r²SCAN+rVV10 run on otherwise adsorbate-free Si(001)-(2×1), reaction GeH2* → Ge* + H2(g) (elimination from an adsorbed fragment; the group's H leaves with one of its own H atoms) bridging neighbouring atoms of two dimers in one row (Si and Si), 2.36 nm² supercell finished: transition-state interatomic distance of the H–H bond made in the reaction = 1.22 Å, R(Ge-H) in the transition-state geometry, shorter of the two bonds broken = 1.60 Å, R(Ge-H) in the transition-state geometry, longer of the two bonds broken = 1.73 Å, lower bound on the magnitude of the imaginary frequency at the transition state = 1216 cm-1
r²SCAN+rVV10 run on Si0.5Ge0.5(100)-(2×1), with one H on each dimer atom, reaction Ge-H* + SiH4 → Ge-SiH3* + H2, 1.22 nm² cell (remark: one random arrangement of the alloy) finished: H-H separation at the saddle point (bond formed in the reaction) = 0.80 Å, d_TS(Si–Ge) of the bond formed in the reaction = 3.75 Å, d_TS(Ge–H) of the bond cleaved in the reaction = 2.36 Å, d_TS(Si–H) of the bond cleaved in the reaction = 2.02 Å, lower bound on ν_imag of the transition state = 330 cm-1, ΔE_ZPE of the transition state with respect to the isolated reactants = 0.02 eV